First-principles data

Cs3AgO in P6_3/mmc by r²SCAN => c44 1.95 GPa, VRH Poisson's ratio 0.275, longitudinal wave speed cL in a polycrystal 1.758 km/s, transverse wave speed cT in a polycrystalline solid 0.980 km/s, Debye temperature derived from elastic moduli 94.36 K
CdSn2Te3 in I4/mmm, neutral Te-on-Sn antisite, 30-atom cell, from the pure elements by PET-OMat-S (machine-learned potential) => ΔEf 1.00 eV
Y6CSe5 in C2/m by PET-OMat-S (machine-learned potential) => atomic volume 23.0 Å^3/atom
Sr2CaP2O8 in R-3m by GGA-PBEsol => atomic volume 12.3 Å^3/atom
(010) CdSbO2Cl surface in P2_1/m, 8.0 Å film by HISS+SOC (remark: doubtful: it includes the strain energy of another functional's geometry) => specific surface energy 0.44 J/m2
AgZnPO4 in I-4 by GW (G0W0 from r2SCAN) => computed bandgap 4.42 eV
W8Mo in I4/mmm, neutral N interstitial (N_i), 27-atom cell, W-rich by r2SCAN+SOC (remark: doubtful) => ΔEf 1.57 eV
(010) TeSe surface in P2_12_12_1, 16.4 Å film by HSE => computed bandgap 0.00 eV; vs expt.: bulk Se0.5Te0.5 (alloy, P3121): optical gap = 0.75 eV (approximate, nominal composition, optical absorption)
Cu2ZnSiS2Te2 in Fmm2, Se atom occupying a S lattice site (Se_S), 1 in 8 by MN12-SX => computed largest spacing between adjacent energy levels near the Fermi level 1.040 eV, computed electronic gap between occupied and empty levels 1.040 eV
(100) MoRh2Cu surface in I4/mmm, 3.8 Å film by BEEF-vdW => electron work function 5.16 eV
Cu3N in Pm-3m, Ag substituting for Cu, 1 in 24 by GGA-PBEsol => substitutional energy 0.78 eV
LaTa2Ir2 in I4/mmm, neutral Ir-on-Ta antisite defect (Ir_Ta), 25-atom cell by r²SCAN => mean radial displacement of the defect's first coordination shell (positive outward) 0.197 angstrom, largest atomic shift in the host crystal 0.200 angstrom
ordered Hf0.5Ti0.5NiSi in Pmn2_1 by TM (remark: doubtful: it includes the strain energy of another functional's geometry) => enthalpy of formation -0.95 eV per atom
HfWTi2O8, (100) film, about 10 Å thick ({100} on the underlying tetragonal axes), with Se for the outermost O by HSE (remark: doubtful) => electron work function 5.53 eV
MgC2, (110) film, about 14 Å thick, with Ge for the outermost C by GGA-PBEsol => ionization potential (IP) 5.28 eV
(100) Y2Cu2O5 surface in C2/m, 22.9 Å film by OFR2 (remark: doubtful: it includes the strain energy of another functional's geometry) => specific surface energy 0.78 J/m2
(001) V4Pd5 surface in I4/mmm, 3.7 Å film by MEAM (force field) => specific surface energy 2.28 J/m2
pyrite-type PbO2, Ga atom occupying a Pb lattice site (Ga_Pb), 1 in 8 by SevenNet-l3i5 (machine-learned potential) => substitutional energy -0.54 eV
In2HfSe3 in P2_1/m, sheet, 1 layer by rVV10 => enthalpy of formation -0.72 eV per atom
ordered Hf0.5Ti0.5N in Pmmn by PET-OMAD-S (machine-learned potential) => atomic volume 10.4 Å^3/atom
BaAg6P2 in P4/mmm, neutral Ag vacancy (14-fold site), 36-atom cell by r2SCAN-L (remark: doubtful) => DOS within ~0.4 eV of EF 0.274 states/eV per atom
Ba4BiSe2 in I4_1/amd, neutral Se vacancy (V_Se), 28-atom cell by BEEF-vdW (remark: doubtful: the average over energy may be far from the value at the Fermi level itself, and can even change the other way) => DOS within ~0.4 eV of EF 0.764 states/eV per atom
Ga2B3N5 in Cm, Zn atom occupying a Ga lattice site (Zn_Ga) (site 1 of 2), 1 in 6 by CAM-B3LYP (remark: doubtful) => net spin magnetic moment per cell 0.000 μB, largest local magnetic moment (spin contribution) 0.001 μB
(010) BaIn2Ga surface in Amm2, 10.1 Å film by r²SCAN => mean nearest-neighbour distance 3.060 angstrom, height difference between the highest and lowest nuclei in the film 8.392 angstrom, shortest nearest-neighbor distance 2.615 angstrom
gamma′-TaCo3, Au atom occupying a Ta lattice site (Au_Ta), 1 in 8 by GGA-PBEsol => DOS within ~0.4 eV of EF 1.162 states/eV per atom, spin polarization ratio near the Fermi energy -35.62 %, net spin magnetic moment per cell 15.96 μB, largest local magnetic moment (spin contribution) 0.896 μB
Cu2SnS2Se in Cmc21 by HSE (remark: doubtful: it includes the strain energy of another functional's geometry) => enthalpy of formation -0.41 eV per atom
IrPt4NiSi4 in Pm by HISS+SOC => DOS within ~0.4 eV of EF 0.290 states/eV per atom
IrGe4 in P3_121, Pt atom occupying a Ge lattice site (Pt_Ge) (site 2 of 3), 1 in 24 by GAM => DOS within ~0.4 eV of EF 0.272 states/eV per atom
PdAl2 in Fm-3m, Li atom occupying an Al lattice site (Li_Al), 1 in 32 by GGA-PBEsol (remark: doubtful) => substitutional energy 0.87 eV
gamma-Ti3O5 in C2/c by GGA-PBEsol => DOS within ~0.4 eV of EF 0.695 states/eV per atom
In2GaP2As in P-3m1, neutral In vacancy, 24-atom cell, from the pure elements by GGA-PBEsol => ΔEf 1.69 eV
(110) ZrAuGa surface in Pnma, 6.9 Å film by r²SCAN => electron work function 4.12 eV